Computed values

O-site vacancy in a low-density amorphous InGaZnO$_{4}$ model (5.24 g/cm³), 168-atom supercell, sample 5 | HSE06 (relaxed in HSE06) (remark: a learned potential made the glass; not checked against measurements; the highest saddle's energy is only estimated; corrected for the glass's own relaxation) | macroscopic migration barrier, highest saddle on the easiest long-range path minus deepest-site energy, q = +2 2.12 eV
thermal ALD of Ru on Ru(0001) from Ru(acac)3, then HCOOH, doses: 10 Pa for 2 s then 100 Pa for 10 s, with 5 s purges, acac: acetylacetonate | a mean-field microkinetic model on rev-vdW-DF2 (worse than guessing on published processes) (remark: this model missed its lab check; the model has no sink for the precursor's carbon, so any that stays limits growth; self-limited growth) | net Ru gain per ALD cycle at a substrate temperature of 400 °C 0.92 atoms/nm²